We ran rev-vdW-DF2//r2SCAN+rVV10 on a neutral Be atom on In's site in clean InN(0001)-2×2 with In adatoms (1.30 nm² cell) (remark: r2SCAN+rVV10 missed its lab check; its electronic state is in doubt; the polar slab has an unscreened field; the reference's carrier lies at the surface, so it depends on that one's depth) and found that its segregation energy from the fifth atomic layer to the top atomic layer (a site that bears an adatom) (negative if favourable) is -1.09 eV, its segregation energy from the fifth atomic layer to the top atomic layer (a threefold site) (negative if favourable) is -1.07 eV and its segregation energy from the fifth atomic layer to the third atomic layer (negative if favourable) is -0.23 eV.